With r2SCAN meta-GGA, we obtain for Mo (bcc) sigma-5 (310)[001] symmetric tilt boundary containing Ga (substituting for Mo 2.1 Å from the boundary plane, one solute atom per 0.78 nm²) (remark: this method missed its lab check) a segregation energy from a substitutional site in bulk Mo (negative if bound) of -0.15 eV.